Calculated properties

With r2SCAN+rVV10//rev-vdW-DF2, we obtain for the decomposition of surface-bound NH3 to surface-bound NH2 and H on Mo(110) with 6.2 coadsorbed I atoms per nm² (1.12 nm² surface supercell) (remark: not checked against measurements) a reaction energy with each species adsorbed separately of -0.62 eV.

Calculations on the reaction HCOOH* → HCO* + OH* on Ir(111) precovered with 1.9 (MeCp) per nm² (1.61 nm² surface supercell) with RPBE//rev-vdW-DF2 (remark: not checked against measurements) yield a reaction energy with each species adsorbed separately of 0.16 eV.